Simulation summary

r2SCAN run on YPdPt4 (P-6m2, No. 187) finished: shortest Pt–Pt distance = 2.64 Å, shortest Pd–Pt bond length = 2.69 Å, shortest Y–Pd bond length = 3.06 Å
r2SCAN run on Hf3Zr (Imm2, No. 44) finished: shortest Hf–Hf distance = 3.13 Å, shortest Hf–Zr bond length = 3.13 Å
r2SCAN run on Mg4Ta3NbN8 (R-3m) finished: shortest Ta–N bond length = 2.16 Å, shortest Mg–N bond length = 2.18 Å, shortest Nb–N bond length = 2.18 Å
r2SCAN run on Sc6PdP2Se3 (C2/m) finished: shortest Sc–P bond length = 2.61 Å, shortest Sc–Pd bond length = 2.67 Å, shortest Sc–Se bond length = 2.71 Å
r2SCAN run on V3WIr4 (Pmmm) finished: shortest V–Ir bond length = 2.67 Å, shortest W–Ir bond length = 2.69 Å
r2SCAN+U+rVV10 run on Tl2VBr5Cl (I4mm, No. 107) finished: shortest V–Cl bond length = 2.24 Å, shortest V–Br bond length = 2.41 Å, shortest Tl–Br bond length = 3.51 Å
r2SCAN+rVV10 run on Se2S (P1, No. 1) finished: shortest Se–S bond length = 2.21 Å
r2SCAN run on TlMn(SeO4)2 (C2/m, No. 12) finished: shortest Se–O bond length = 1.62 Å, shortest Mn–O bond length = 1.94 Å, shortest Tl–O bond length = 2.98 Å
r2SCAN run on ScRuAl3 (Pm-3m, No. 221) finished: shortest Ru–Al bond length = 2.60 Å, shortest Al–Al distance = 2.72 Å, shortest Sc–Al bond length = 2.83 Å
r2SCAN run on MgRh4Zn7 (P-1, No. 2) finished: shortest Rh–Zn bond length = 2.53 Å, shortest Mg–Zn bond length = 2.61 Å
r2SCAN run on CaLaY2 (R3m) finished: shortest La–Y bond length = 3.65 Å, shortest Ca–Ca distance = 3.72 Å
r2SCAN+rVV10 run on Pu2SbTe (P4/mmm, No. 123) finished: shortest Pu–Sb bond length = 3.15 Å, shortest Pu–Te bond length = 3.15 Å
r2SCAN+rVV10 run on Sr2ScSb2 (Ibam, No. 72) finished: shortest Sc–Sb bond length = 2.89 Å, shortest Sr–Sb bond length = 3.32 Å
r2SCAN run on Sr2ZrNbO6 (Fm-3m, No. 225) finished: shortest Nb–O bond length = 2.01 Å, shortest Zr–O bond length = 2.08 Å, shortest Sr–O bond length = 2.89 Å
r2SCAN run on NdCuGa3 (I4mm, No. 107) finished: shortest Cu–Ga bond length = 2.37 Å, shortest Nd–Ga bond length = 3.12 Å
r2SCAN run on Gd4ON3 (Cmmm, No. 65) finished: shortest Gd–N bond length = 2.45 Å, shortest Gd–O bond length = 2.49 Å